First-principles data

| formula | symmetry | system | method | remark | result |
|---|---|---|---|---|---|
| lanthanum dialuminide | P6/mmm, No. 191 | - | DFT-PBEsol | - | lowest optical phonon frequency at Γ (imaginary shown as negative) 147.5 cm^-1 |
| Al<sub>2</sub>PAs | R3m, No. 160 | - | DFT-PBE | - | lowest optical phonon frequency at Γ (imaginary shown as negative) 90.37 cm^-1; direction-averaged optical dielectric constant 8.762 |
| titanium orthosilicate | Cmmm, No. 65 | (001) biaxial strain, ε<sub>∥</sub> = +3%, ε<sub>⊥</sub> = 0 | DFT (LDA) | - | lowest optical phonon frequency at Γ (imaginary shown as negative) -81.05 cm^-1 |
| HfTi<sub>2</sub>VSi<sub>4</sub> | Pmm2, No. 25 | - | PET-OMAD-S (machine-learned potential) | - | lowest optical phonon frequency at Γ (imaginary shown as negative) 71.45 cm^-1 |
| Ti<sub>2</sub>TaAl<sub>3</sub> | P4/mmm, No. 123 | - | SevenNet-l3i5 (machine-learned potential) | - | lowest optical phonon frequency at Γ (imaginary shown as negative) 72.87 cm^-1 |
| Ga<sub>2</sub>TeSe | R3m, No. 160 | under biaxial strain of -3.6% in the (0001) plane | DFT (LDA) | - | lowest optical phonon frequency at Γ (imaginary shown as negative) 50.25 cm^-1 |
| CuAl<sub>3</sub> | C2/m, No. 12 | uniaxially strained by +2.4% along [100] | DFT-PBEsol | - | lowest optical phonon frequency at Γ (imaginary shown as negative) 88.91 cm^-1 |
| AlIn<sub>2</sub>GaO<sub>6</sub> | R3, No. 146 | - | MACE-MPA-0 (machine-learned potential) | - | lowest optical phonon frequency at Γ (imaginary shown as negative) 134.2 cm^-1 |
| ZrSi<sub>5</sub>C<sub>6</sub> | P3m1, No. 156 | - | GFN1-xTB (tight binding) | - | lowest optical phonon frequency at Γ (imaginary shown as negative) 41.25 cm^-1 |
| NiHg<sub>4</sub> | Im-3m, No. 229 | under an applied pressure of 1.5 GPa | PET-OMat-S (machine-learned potential) | - | lowest optical phonon frequency at Γ (imaginary shown as negative) 16.65 cm^-1 |
| hcp lutecium | - | - | PET-OMAD-S (machine-learned potential) | - | lowest optical phonon frequency at Γ (imaginary shown as negative) 65.37 cm^-1 |
| lutetium orthotantalate | Pmn2<sub>1</sub>, No. 31 | - | DFT-PBEsol | - | lowest optical phonon frequency at Γ (imaginary shown as negative) 17.86 cm^-1 |
| ScIn<sub>3</sub>O<sub>6</sub> | P-3m1, No. 164 | - | MACE-MPA-0 (machine-learned potential) | - | lowest optical phonon frequency at Γ (imaginary shown as negative) -75.06 cm^-1 |
| Sc<sub>7</sub>GaN<sub>8</sub> | Cmmm, No. 65 | - | PET-OMAD-S (machine-learned potential) | - | lowest optical phonon frequency at Γ (imaginary shown as negative) 94.62 cm^-1 |
| Sc<sub>2</sub>InN<sub>3</sub> | I4/mmm, No. 139 | under biaxial strain of -0.5% in the (001) plane | PET-MAD-S 1.6 (machine-learned potential) | - | lowest optical phonon frequency at Γ (imaginary shown as negative) 146.6 cm^-1 |
| SrPtSb | P-6m2, No. 187 | - | PET-MAD-S 1.6 (machine-learned potential) | - | lowest optical phonon frequency at Γ (imaginary shown as negative) 65.28 cm^-1 |
| HgBa2MnO4 | P4/mmm | - | SevenNet-l3i5 (machine-learned potential) | - | lowest optical phonon frequency at Γ (imaginary shown as negative) 12.46 cm^-1 |
| NiAl<sub>2</sub> | P-3m1, No. 164 | (0001) biaxial strain, ε<sub>∥</sub> = +1.5%, ε<sub>⊥</sub> = 0 | DFT-r2SCAN | - | lowest optical phonon frequency at Γ (imaginary shown as negative) 171.6 cm^-1 |
| MoSTe | R3m, No. 160 | (0001) biaxial strain, ε<sub>∥</sub> = -2.4%, ε<sub>⊥</sub> = 0 | optB88-vdW | - | lowest optical phonon frequency at Γ (imaginary shown as negative) 160.4 cm^-1 |
| IrNiSi | P63/mmc | - | PET-OMat-S (machine-learned potential) | - | lowest optical phonon frequency at Γ (imaginary shown as negative) -121.2 cm^-1 |
| Cd<sub>4</sub>S<sub>3</sub>Te | P3m1, No. 156 | under biaxial strain of -2.4% in the (0001) plane | DFT-PBEsol | - | lowest optical phonon frequency at Γ (imaginary shown as negative) 24.96 cm^-1 |
| NbMo<sub>3</sub> | P2/m, No. 10 | - | MACE-MPA-0 (machine-learned potential) | - | lowest optical phonon frequency at Γ (imaginary shown as negative) 175.1 cm^-1 |
| Ni<sub>6</sub>MoSi<sub>6</sub> | P6/mmm, No. 191 | under biaxial strain of +2.4% in the (0001) plane | DFT-PBE | - | lowest optical phonon frequency at Γ (imaginary shown as negative) -80.49 cm^-1 |
| GeSi<sub>9</sub> | Cm, No. 8 | - | PET-MAD-S 1.6 (machine-learned potential) | - | lowest optical phonon frequency at Γ (imaginary shown as negative) 110.1 cm^-1 |
| potassium tetrabromoplatinate | P4/mmm, No. 123 | - | DFT-PBE | - | lowest optical phonon frequency at Γ (imaginary shown as negative) 42.77 cm^-1 |
| Al<sub>5</sub>GaP<sub>6</sub> | P31m, No. 157 | under biaxial strain of -0.8% in the (0001) plane | r2SCAN+D3(BJ)-ATM | - | lowest optical phonon frequency at Γ (imaginary shown as negative) 101.9 cm^-1 |
| SrNi2As2 | I4/mmm | +2% biaxial strain in the (001) plane | DFT-PBE | - | lowest optical phonon frequency at Γ (imaginary shown as negative) -39.87 cm^-1 |
| PbGeSi2O8 | P3 | - | MACE-MPA-0 (machine-learned potential) | - | lowest optical phonon frequency at Γ (imaginary shown as negative) -87.48 cm^-1 |
| InBAsSb | Pmm2, No. 25 | - | PET-OMat-S (machine-learned potential) | doubtful: it relaxed to a cell whose proportions differ from the given one's by over 8% | lowest optical phonon frequency at Γ (imaginary shown as negative) 54.65 cm^-1 |
| tungsten disulphide | P6<sub>3</sub>/mmc, No. 194 | under biaxial strain of -2% in the (0001) plane | GFN1-xTB (tight binding) | - | lowest optical phonon frequency at Γ (imaginary shown as negative) 23.76 cm^-1 |
| SiGe | P3m1 | at 3 GPa | Tersoff (force field) | - | lowest optical phonon frequency at Γ (imaginary shown as negative) 86.18 cm^-1 |
| CdZn<sub>3</sub>O<sub>4</sub> | P-43m, No. 215 | - | MACE-MPA-0 (machine-learned potential) | - | lowest optical phonon frequency at Γ (imaginary shown as negative) 93.43 cm^-1 |